DFT results

compound & space group & functional & result \\
\hline
monoclinic Bi$_2$ZnTiO$_6$ & P2, no. 3 & G0W0@r2SCAN (with r2SCAN's spin-orbit coupling added) & theoretical minimum direct band gap (G0W0+SOC) 4.85 eV; theoretical energy of the minimum direct gap above E$_g$ in G₀W₀ with SO coupling 0.36 eV \\
rhombohedral ordered Hg$_{0.5}$Zn$_{0.5}$O & R$\bar{3}$m, no. 166 & HSE & theoretical bandgap energy 2.23 eV \\
tetragonal K$_5$Sr$_4$Ta$_5$Tc$_4$O$_{27}$ & P4/mmm, no. 123 & HSE & theoretical bandgap energy 1.40 eV \\
monoclinic ZrRuO$_4$ & P2/c, no. 13 & r²SCAN & crystallographic density D$_x$ 6.16 g cm⁻³; formation energy with respect to competing phases 155 meV atom⁻¹; cohesive energy 6.20 eV atom⁻¹ \\
monoclinic SrLaYHfO$_6$ & P2$_1$, no. 4 & r²SCAN & shear modulus G 76 GPa; Young's modulus E 197 GPa \\
tetragonal CuOsO$_3$ & I4$_1$22, no. 98 & r2SCANh & site magnetic moment (max.) 1.05 μ_B; J$_s$ 0.00 T \\
monoclinic Na$_3$SrCrW$_2$ReO$_{12}$ & P2/c, no. 13 & r2SCAN+U, by a search for non-collinear orders & net magnetisation with non-collinear spins allowed 1.43 μB per formula unit \\
trigonal Fe$_2$TcO$_5$ & P$\bar{3}$c1, no. 165 & HSE & magnetization M 0.00 μB/atom \\
orthorhombic TiCoZnSb$_2$ & Aem2, no. 39 & r2SCAN+rVV10 & magnetization M 0.00 μB/atom \\
CdI2-type TiTe$_2$ & - & optB86b-vdW & magnetization M 0.00 μB/atom \\
NbV4Ga3 & P4/mmm & r²SCAN & compression modulus 133 GPa \\
trigonal Sr$_3$Ni$_2$H$_9$ & P$\bar{3}$m1, no. 164 & r²SCAN & compression modulus 60 GPa \\